- amorphous In-Zn oxide (In:Zn = 1:1), nearest metal to an H on metal at an O vacancy holding one H (charge -1; with two electrons trapped on metals): LAK on r2SCAN geometries (remark: such values missed their lab check; a learned potential made the glass; most sites may ionize in a larger cell; some sites aren't minima in HSE06; most sites are probably less stable than at charge +1) mean absolute ⁶⁷Zn quadrupolar coupling constant C_Q over 12 sites where that atom is Zn 22.9 MHz, ⁶⁷Zn C_Q magnitude (min of 12 Zn sites) 8.4 MHz, largest absolute ⁶⁷Zn quadrupole coupling constant C_Q among 12 sites occupied by Zn 55.6 MHz, 1σ width of the distribution of zinc-67 quadrupolar coupling (C_Q) magnitudes over 12 Zn sites 13.5 MHz
- amorphous In-Ga-Zn-O (In:Ga:Zn = 1:2:1), nearest metal to an H on metal at an O vacancy holding one H (charge +1): r2SCAN meta-GGA (remark: such values missed their lab check; a learned potential made the glass; some sites include a lasting rearrangement of the glass) mean absolute ⁶⁷Zn quadrupolar coupling constant C_Q over 4 sites where that atom is Zn 21.2 MHz, ⁶⁷Zn C_Q magnitude (min of 4 Zn sites) 13.5 MHz, largest absolute ⁶⁷Zn quadrupole coupling constant C_Q among 4 sites occupied by Zn 34.2 MHz, 1σ width of the distribution of zinc-67 quadrupolar coupling (C_Q) magnitudes over 4 Zn sites 9.0 MHz, magnitude of the ⁷¹Ga quadrupole coupling constant C_Q, averaged over 18 sites where the metal is Ga 20.8 MHz, ⁷¹Ga QCC magnitude (C_Q), min. of 18 sites where the metal is Ga 3.8 MHz
- amorphous InGaZnO4 with a low mass density of 5.24 g cm⁻³, nearest metal to an H on metal at an O vacancy holding one H (charge -1; with two electrons trapped on metals): HSE06 on r2SCAN geometries (remark: such values missed their lab check; a learned potential made the glass; some sites may ionize in a larger cell; most sites are probably less stable than at charge +1) mean absolute ⁶⁷Zn quadrupolar coupling constant C_Q over 12 sites where that atom is Zn 26.3 MHz, ⁶⁷Zn C_Q magnitude (min of 12 Zn sites) 13.8 MHz, largest absolute ⁶⁷Zn quadrupole coupling constant C_Q among 12 sites occupied by Zn 52.8 MHz, 1σ width of the distribution of zinc-67 quadrupolar coupling (C_Q) magnitudes over 12 Zn sites 11.6 MHz, site-averaged ⁶⁷Zn quadrupolar coupling magnitude abs(C_Q) over 3 sites bonded to 2 O and 1 H 31.1 MHz, site-averaged ⁶⁷Zn quadrupolar coupling magnitude abs(C_Q) over 9 sites bonded to 3 O and 1 H 24.7 MHz
- amorphous In-Ga-Zn-O (In:Ga:Zn = 2:3:1), metal with a share of the trapped electrons at interstitial H (charge -1; with two electrons trapped on metals): HSE06 on r2SCAN geometries (remark: such values missed their lab check; a learned potential made the glass; some sites may ionize in a larger cell; some sites include a lasting rearrangement of the glass; most sites are probably less stable than at charge +1) mean absolute ⁶⁷Zn quadrupolar coupling constant C_Q over 4 sites where that atom is Zn 15.8 MHz, ⁶⁷Zn C_Q magnitude (min of 4 Zn sites) 9.8 MHz, largest absolute ⁶⁷Zn quadrupole coupling constant C_Q among 4 sites occupied by Zn 23.5 MHz, 1σ width of the distribution of zinc-67 quadrupolar coupling (C_Q) magnitudes over 4 Zn sites 5.9 MHz